DD-r2SCAN run on gallium nitride, complex formed by a missing Ga atom and a Si substitutional on Ga, net spin 1 μB at charge -1 and 0 μB at charge -2 finished: mass-weighted displacement ΔQ between charge states -1 and -2 = 1.68 amu^½ Å, maximum displacement of any atom between the q = -1 and q = -2 geometries = 0.10 Å
LAK on r2SCAN geometries run on amorphous In-Ga oxide (In:Ga = 1:1), In atom (bonded to 4 O; 2.59 Å from the defect) at interstitial H (charge -1; as a hydroxyl; nearest metals Ga at 2.3 Å, In at 2.6 Å, In at 2.7 Å, Ga at 2.7 Å and Ga at 2.7 Å) (remark: such values missed their lab check, which had only other elements; a learned potential made the glass; metals trap two of the electrons, and in HSE06 such forms are almost never as stable as charge +1; includes a lasting rearrangement of the glass) finished: ¹¹⁵In C_Q = -174 MHz
r2SCAN run on a-InGaO (In:Ga = 2:1), In atom (bonded to 6 O; 3.83 Å from the defect) at interstitial H (charge -1; as H on metal; nearest metals Ga at 1.6 Å, In at 2.3 Å, In at 2.9 Å, In at 3.5 Å and In at 3.6 Å) (remark: not checked against measurements; a learned potential made the glass; usually not the lowest form at this charge; includes a lasting rearrangement of the glass; without the cell's charged background, about 0.2 eV higher per unit of positive charge; with the core hole its sign may differ) finished: initial-state chemical shift of the In 1s binding energy from its mean in the defect-free film = 0.11 eV, initial-state In 1s core-level shift (CLS) from the same atom's binding energy in the pristine structure = -0.02 eV
DD-PBE0 on HSE06 geometries run on aluminum nitride, Mn substitutional on Al, charge +2, spin 1, about C3v symmetry, nucleus: Al with 4 N at 1.86 to 1.98 Å, 3.15 Å from the atom with the most spin, mean of 6 alike finished: aluminum-27 nuclear quadrupole coupling eQV_zz/h = 8.69 MHz, spin-up minus spin-down electron count in the atom's Voronoi cell = 0.006 electrons